First-principles data

Q: What does PET-MAD-S 1.6 (machine-learned potential) give for Zn2MgSrF8 (space group Cmmm) (+0.8% equibiaxial strain in (001))?
A: The E(ε) − E(0) is 0.749 meV atom⁻¹ and the average in-plane normal stress (+ tensile, − compressive) is 1.131 GPa.

Q: What does SevenNet-l3i5 (machine-learned potential) give for AlGaHgS3Se (space group P1) (-2% equibiaxial strain in (010))?
A: The E(ε) − E(0) is 4.090 meV atom⁻¹ and the average in-plane normal stress (+ tensile, − compressive) is -1.365 GPa.

Q: What does PET-MAD-S 1.6 (machine-learned potential) give for zinc-blende aluminum nitride (uniaxially strained by +3% along [001])?
A: The E(ε) − E(0) is 6.318 meV atom⁻¹ and the longitudinal stress in uniaxial tension (+) or compression (−) is 6.621 GPa.

Q: What does r2SCAN give for ZrSnO4 (space group I-4m2) (+2.4% biaxial strain in the (001) plane, other dimensions held)?
A: The E(ε) − E(0) is 18.75 meV atom⁻¹ and the average in-plane normal stress (+ tensile, − compressive) is 8.716 GPa.

Q: What does PBEsol give for Sn2Ge3SiN8 (space group R3m) (uniaxially strained by -0.75% along [0001])?
A: The E(ε) − E(0) is 0.776 meV atom⁻¹ and the longitudinal stress in uniaxial tension (+) or compression (−) is -3.083 GPa.

Task: estimate the EAM (force field) result for Al3Ti4 (space group P6/mmm) (shear strain of +3% between the [1-100] and [0001] directions) (remark: doubtful: it relaxed to a cell whose proportions differ from the given one's by over 8%).
Answer: E(ε) − E(0) 1.478 meV atom⁻¹ and shearing stress (τ) 0.946 GPa

Q: What does MACE-MPA-0 (machine-learned potential) give for AlCoIrZr (space group F-43m) (-1.2% equibiaxial strain in (001))?
A: The E(ε) − E(0) is 1.844 meV atom⁻¹ and the average in-plane normal stress (+ tensile, − compressive) is -1.520 GPa.

Q: What does GFN1-xTB (tight binding) give for AlB3N4 (space group P-4m2) (uniaxially strained by +1.5% along [110])?
A: The E(ε) − E(0) is 2.085 meV atom⁻¹ and the longitudinal stress in uniaxial tension (+) or compression (−) is 6.246 GPa.

Task: estimate the PBEsol result for Cd3PbS4 (space group Cm) (+2% equibiaxial strain in (100)).
Answer: E(ε) − E(0) 4.476 meV atom⁻¹ and average in-plane normal stress (+ tensile, − compressive) 1.364 GPa

Task: estimate the GFN1-xTB (tight binding) result for SnGeSi4 (space group I-4m2) (shear strain of +3.6% between the [110] and [001] directions).
Answer: E(ε) − E(0) 3.585 meV atom⁻¹ and shearing stress (τ) 1.354 GPa

Q: What does r2SCAN give for TiCsO6I (space group P312) (-2% equibiaxial strain in (0001))?
A: The E(ε) − E(0) is 9.574 meV atom⁻¹ and the average in-plane normal stress (+ tensile, − compressive) is -4.456 GPa.

Task: estimate the PET-MAD-S 1.6 (machine-learned potential) result for β-hafnium molybdate (+2% equibiaxial strain in (001)).
Answer: E(ε) − E(0) 5.933 meV atom⁻¹ and average in-plane normal stress (+ tensile, − compressive) 3.542 GPa

Q: What does PBEsol give for AlIn2P2As (space group I-4m2) (-0.8% equibiaxial strain in (001))?
A: The E(ε) − E(0) is 0.951 meV atom⁻¹ and the average in-plane normal stress (+ tensile, − compressive) is -0.770 GPa.

Q: What does r2SCAN+D3(BJ)-ATM give for Sr6S5Se (space group C2/m) (+2.25% (001) biaxial strain, out-of-plane dimension fixed)?
A: The E(ε) − E(0) is 10.31 meV atom⁻¹ and the average in-plane normal stress (+ tensile, − compressive) is 2.525 GPa.

Q: What does MACE-MPA-0 (machine-learned potential) give for Pd5Ti3 (space group P4/mmm) (+3% (001) biaxial strain, out-of-plane dimension fixed)?
A: The E(ε) − E(0) is 27.54 meV atom⁻¹ and the average in-plane normal stress (+ tensile, − compressive) is 8.740 GPa.

Q: What does Stillinger-Weber (force field) give for ZnHgS2 (space group Pna21) (+2% equibiaxial strain in (001))?
A: The E(ε) − E(0) is 5.558 meV atom⁻¹ and the average in-plane normal stress (+ tensile, − compressive) is 2.046 GPa.

Task: estimate the PBEsol result for Zn5MgS4Se2 (space group P3m1) (+2% (0001) biaxial strain, out-of-plane dimension fixed).
Answer: E(ε) − E(0) 8.031 meV atom⁻¹ and average in-plane normal stress (+ tensile, − compressive) 2.968 GPa

Task: estimate the PBEsol result for ZnCdSeTe (space group P3m1) (-4.5% equibiaxial strain in (0001)).
Answer: E(ε) − E(0) 32.90 meV atom⁻¹ and average in-plane normal stress (+ tensile, − compressive) -4.367 GPa

Q: What does PBEsol give for BaSbO3 (space group R-3) (-0.75% equibiaxial strain in (11-20))?
A: The E(ε) − E(0) is 0.830 meV atom⁻¹ and the average in-plane normal stress (+ tensile, − compressive) is -1.413 GPa.

Task: estimate the r2SCAN result for CdAg2GeS4 (space group I-4) (+0.75% equibiaxial strain in (001)).
Answer: E(ε) − E(0) 0.368 meV atom⁻¹ and average in-plane normal stress (+ tensile, − compressive) 0.338 GPa

Task: estimate the MACE-MPA-0 (machine-learned potential) result for β-zirconium monosilicide (+1% equibiaxial strain in (010)).
Answer: E(ε) − E(0) 3.885 meV atom⁻¹ and average in-plane normal stress (+ tensile, − compressive) 3.422 GPa

Task: estimate the AM05 result for CdCu2SiSTe2Se (space group Cm) (shear strain of +1.2% between the [100] and [010] directions).
Answer: E(ε) − E(0) 0.155 meV atom⁻¹ and shearing stress (τ) 0.170 GPa

Q: What does GFN1-xTB (tight binding) give for hexagonal-diamond germanium (space group P63/mmc) (+1.2% equibiaxial strain in (11-20))?
A: The E(ε) − E(0) is 2.840 meV atom⁻¹ and the average in-plane normal stress (+ tensile, − compressive) is 1.542 GPa.

Q: What does r2SCAN+D3(BJ)-ATM+SOC give for Hf2GeN4 (space group I-42d) (uniaxially strained by +1.2% along [001])?
A: The E(ε) − E(0) is 1.397 meV atom⁻¹ and the longitudinal stress in uniaxial tension (+) or compression (−) is 2.907 GPa.